Computed values

Compound	Symmetry	Case	Theory	Atomic volume [Å3/atom]
AlB2-type NbB2	No. 191	at 8 GPa	rev-vdW-DF2	9.0